First-principles data

At the r²SCAN level, double perovskite Ca$_2$CrMoO$_6$ shows a net magnetic moment μ of 0.20 μB/atom.

At the r²SCAN level, SrRhPd4As3 in Cmcm shows a net magnetic moment μ of 0.00 μB/atom.

At the r²SCAN level, LuAg in Pm$\bar{3}$m shows a net magnetic moment μ of 0.00 μB/atom.

According to r²SCAN, KNaCdTe2 in Cccm has a net magnetic moment μ of 0.00 μB/atom.

At the r²SCAN level, KMnCl$_4$ in R$\bar{3}$ shows a net magnetic moment μ of 0.67 μB/atom.

According to r²SCAN, KMo$_2$Cl$_3$F$_4$ in C2 has a net magnetic moment μ of 0.00 μB/atom.

According to r²SCAN, PuC in I4/mmm has a net magnetic moment μ of 2.08 μB/atom.

At the r²SCAN level, PrAgS2 in P-421m (remark: 4f moments left out) shows a net magnetic moment μ of 0.00 μB/atom.